| crystal | case | method | remark | axial component of the ⁴⁷Ti hyperfine tensor, (A∥ − a_iso)/2 [MHz] |
|---|---|---|---|---|
| rutile TiO₂ | point defect Re_Ti, charge 0, spin 3/2, about D2h symmetry, nucleus: Ti with 6 O at 1.93 to 1.99 Å, 3.58 Å from the atom with the most spin, mean of 4 alike | PBEsol on HSE06 geometries | hardly checked against measurements for such a metal; the orbital term is left out, and may be large | -0.25 |
| monoclinic HfO₂ | Ti_Hf-Liᵢ pair, charge -1, spin 1, about C1 symmetry, nucleus: Ti with 7 O at 2.09 to 2.38 Å and 1 Li at 2.31 Å, part of the defect and with the most spin | r2SCAN on HSE06 geometries | transition-metal guests' couplings missed their lab check; the orbital term is left out, and may be large; in a test radical the isotropic part was over 25% off the all-electron value | -3.04 |